DFT results

Calculations on SnTiRbCl6 (space group C2) with r²SCAN+U+rVV10 yield a mean Bader charge (Rb) of 0.89 e, a mean Bader charge (Ti) of 1.93 e, a mean Bader charge (Sn) of 1.35 e and a mean Bader charge (Cl) of -0.69 e.

With r²SCAN, we obtain for RhPdPtCu (space group P4mm) a mean Bader charge (Rh) of 0.17 e, a mean Bader charge (Pd) of -0.16 e, a mean Bader charge (Pt) of -0.31 e and a mean Bader charge (Cu) of 0.31 e.

Calculations on MgCaTl2Br6 (space group R-3) with r²SCAN+rVV10 yield a mean Bader charge (Tl) of 0.73 e, a mean Bader charge (Ca) of 1.56 e, a mean Bader charge (Mg) of 1.72 e and a mean Bader charge (Br) of -0.79 e.

Calculations on CoNb (space group R-3m) with r²SCAN yield a mean Bader charge (Nb) of 0.67 e and a mean Bader charge (Co) of -0.67 e.

Calculations on PdTeI (space group P42/mmc) with r²SCAN+rVV10 yield a mean Bader charge (Pd) of -0.04 e, a mean Bader charge (Te) of 0.26 e and a mean Bader charge (I) of -0.23 e.

With r²SCAN, we obtain for Sn2Cu2Gd (space group P4/nmm) a mean Bader charge (Gd) of 1.57 e, a mean Bader charge (Cu) of -0.45 e and a mean Bader charge (Sn) of -0.34 e.

Calculations on Pd6PtBi (space group P4/mmm) with r²SCAN yield a mean Bader charge (Pd) of -0.08 e, a mean Bader charge (Pt) of -0.28 e and a mean Bader charge (Bi) of 0.74 e.

Calculations on Sr3UO14Te4 (space group C2/c) with r²SCAN yield a mean Bader charge (Sr) of 1.68 e, a mean Bader charge (U) of 3.05 e, a mean Bader charge (Te) of 2.32 e and a mean Bader charge (O) of -1.24 e.

Calculations on V2CrSe4S2 (space group P3m1) with r²SCAN+rVV10 yield a mean Bader charge (Cr) of 1.35 e, a mean Bader charge (V) of 1.35 e, a mean Bader charge (Se) of -0.67 e and a mean Bader charge (S) of -0.69 e.

Calculations on Fe4OF6 (space group C2/c) with r²SCAN+U yield a mean Bader charge (Fe) of 1.56 e, a mean Bader charge (O) of -1.36 e and a mean Bader charge (F) of -0.82 e.

With r²SCAN, we obtain for K2LiIrF6 (space group Fm-3m) a mean Bader charge (K) of 0.90 e, a mean Bader charge (Li) of 0.93 e, a mean Bader charge (Ir) of 1.69 e and a mean Bader charge (F) of -0.74 e.

With r²SCAN, we obtain for Pt6FeTa (space group P4/mmm) a mean Bader charge (Ta) of 1.87 e, a mean Bader charge (Fe) of 1.01 e and a mean Bader charge (Pt) of -0.48 e.